First-principles data

compound  symmetry  case  expt.  method  remark  result
pyrochlore yttrium hafnate  -  -  -  G₀W₀@r2SCAN, with spin-orbit coupling where it matters, at 300 K  -  valence-band density of states mass from G₀W₀ 1.84 m_0
TaV<sub>2</sub>W<sub>2</sub>Si<sub>10</sub>  No. 180  -  -  DFT-r2SCAN  -  bulk modulus K 207 GPa
MgZnS<sub>2</sub>  No. 115  -  -  DFT-r2SCAN  -  volume 21.1 Å3/atom
SrAlSiN<sub>3</sub>  No. 4  -  -  derived from AMSET without the carriers' screening of phonons (r2SCAN's bands fitted to HSE06's, with spin-orbit coupling), and from the phonons' Boltzmann equation (r2SCAN)  -  figure of merit zT at 600 K and optimal hole doping, with κ<sub>l</sub> scaled from its 300 K value 0.0193
TaRuSb  F-43m  -  -  r2SCAN's bands fitted to HSE06's (with spin-orbit coupling)  -  band gap used in the calculation (HSE06 with spin-orbit coupling) 1.27 eV
La<sub>4</sub>CO<sub>3</sub>  No. 65  -  -  r2SCAN, for the best-conducting or the mean polarisation  above a zero of ε1 at 1.92 eV that is too damped to count  energy of the lowest-lying plasmon mode for the most conducting or the mean polarization 12.10 eV
TiV<sub>2</sub>O<sub>4</sub>  No. 2  -  -  r2SCAN+U  -  maximum local magnetic moment 1.77 μ_B; magnetization 0.00 T; ferromagnetic stabilization energy relative to the lowest competing magnetic order -69 meV per magnetic atom
LaIn<sub>3</sub>N<sub>4</sub>  No. 8  -  -  DFT-r2SCAN  -  magnetic moment 0.00 μB/atom
MgAl<sub>2</sub>GeN<sub>4</sub>  No. 121  -  -  DD-RSH-CAM with spin-orbit coupling  -  calculated bandgap 5.45 eV
chalcopyrite silver gallium ditelluride  -  temperature: 300, bands: hse06, carriers: electrons, doping: 19  -  strained cells' levels (r2SCAN, without spin-orbit coupling)  -  conduction-band deformation potential 6.5 eV
Ca2Ge3O8  C2/m  -  -  DD-r2SCANH with spin-orbit coupling  -  offset of the lowest direct gap above the band gap computed with DD-r²SCANH 0.32 eV
MgHgO<sub>2</sub>  No. 166  -  -  HSEsol  -  calculated bandgap 3.14 eV
Nb<sub>2</sub>BN  No. 63  -  -  PBEsol with the coupling to phonons  -  Sommerfeld constant γ 4.00 mJ/(mol K²)
Sr<sub>2</sub>BeSi<sub>2</sub>O<sub>7</sub>  No. 113  -  -  DFT-r2SCAN  -  mass per unit volume 3.90 g/cc; energy above the convex hull of competing phases 1 meV atom⁻¹; cohesive energy (E<sub>coh</sub>) 6.25 eV/atom
Cu<sub>4</sub>MnTe<sub>4</sub>  No. 121  -  -  DFT-r2SCAN  -  maximum local magnetic moment 4.02 μ_B; magnetization 0.20 T; abs(P(E<sub>F</sub>)) 31 %; ferromagnetic stabilization energy relative to the lowest competing magnetic order 31 meV per magnetic atom
Sc2HfN3  P-3m1  (10-12) surface  -  DFT-r2SCAN  -  surface formation energy 1.52 J m⁻²
TaNb<sub>4</sub>C<sub>4</sub>  No. 87  -  -  DFT-r2SCAN  -  mass per unit volume 9.02 g/cc; energy above the convex hull of competing phases 40 meV atom⁻¹; cohesive energy (E<sub>coh</sub>) 7.77 eV/atom; DOS(E<sub>F</sub>) 0.34 per eV per atom
L11 NiCu  R-3m  gap: HSE06, wavelength: 248, period: 100, width: 30, height: 150  -  PBEsol, with independent particles  -  index of refraction of the film at 248 nm 1.98; k<sub>film</sub>(248 nm) 1.42
Be<sub>2</sub>Sn<sub>2</sub>As<sub>3</sub>P  No. 5  -  -  r2SCAN+rVV10  -  mass per unit volume 4.96 g/cc; energy above the convex hull of competing phases 2 meV atom⁻¹; cohesive energy (E<sub>coh</sub>) 3.69 eV/atom
stannite Cu<sub>2</sub>HgGeTe<sub>4</sub>  -  -  -  DFT-r2SCAN  -  EPC constant λ at a p-type doping level of 0.05 holes/atom (r2SCAN) 0.146; r2SCAN ω<sub>ln</sub> for hole doping of 0.05 per atom 7.9 meV; anisotropic T<sub>c</sub> at a doping of 0.05 holes per atom (r2SCAN) 0.0 K; r2SCAN T<sub>c</sub> for p-type doping of 0.05 holes per atom 0.0 K
Cu<sub>2</sub>CdSiSe<sub>4</sub>  No. 121  temperature: 600, bands: hse06, carriers: electrons, doping: 19  -  strained cells' stresses (r2SCAN+rVV10)  -  longitudinal elastic modulus (AMSET input) 105 GPa
orthorhombic CaTiO3  Pnma  -  -  DFT-HSE06  without LO-TO splitting  highest Γ-point phonon frequency 834 1/cm
NdGaTe<sub>2</sub>  No. 166  -  -  DFT-HSE06  4f levels left out  calculated direct gap E<sub>g</sub>^dir 1.37 eV
rhombohedral LaAlO3  R-3c  -  band gap 5.6 eV (perovskite)  DD-r2SCANH with spin-orbit coupling  -  calculated bandgap 6.42 eV
MgAg<sub>2</sub>Zn  No. 225  -  -  r2SCAN+rVV10  -  formation enthalpy -0.13 eV/atom
GaGeO<sub>3</sub>  No. 162  -  -  an optimally tuned hybrid with spin-orbit coupling  -  calculated bandgap 4.82 eV
Ti3TlN(310) surface  Pm-3m  -  -  DFT-PBEsol  -  E<sub>vac</sub> − E<sub>F</sub> 3.65 eV
Ba3Rh3Tl  Cmcm  -  -  DFT-r2SCAN  -  volume 27.6 Å3/atom
RaMgCrF<sub>7</sub>  No. 14  -  -  r2SCAN+U  -  shear modulus 34 GPa; Young's modulus E 88 GPa
BaDyCuTe<sub>3</sub>  No. 63  -  -  a fit to the RPA's screening (on r2SCAN's bands)  -  range-separation parameter μ 1.20 Å⁻¹
2H-silver gallate  -  -  -  AMSET without the carriers' screening of phonons (r2SCAN's bands fitted to HSE06's, with spin-orbit coupling)  -  hole mobility at 600 K (AMSET) 4 cm²/(V s); AMSET-calculated p-type power factor maximized over carrier concentration at 600 K 19.5 μW/(cm K²); p-type Seebeck coefficient S (10¹⁹ cm⁻³, 600 K, AMSET) 595 μV/K; figure of merit zT at 600 K and optimal hole doping, using an assumed value of κ<sub>l</sub> 0.81; AMSET hole mobility along the second-best axis at 600 K 4 cm²/(V s); Fröhlich scattering rate for holes in the pristine material at 600 K 234.3 per ps
PbBi2O6  P42/mnm  -  -  DFT-HSE06  -  formation enthalpy -0.77 eV/atom